First-principles data

C2H3K2O5P (P21/c) was studied in r²SCAN+rVV10, where its bulk over shear modulus equals 1.90, its longitudinal sound speed equals 4.46 km/s, its transverse sound speed equals 2.48 km/s, its mean sound speed equals 2.76 km/s, its Debye temperature equals 359 K and its minimum lattice thermal conductivity equals 1.0 W/(m K).

The 193Ir Mössbauer spectrum of Ba5IrBi2 (Pnma) was studied in r²SCAN+rVV10, where its isomer shift against Ir metal (Ir) equals 2.64 mm/s.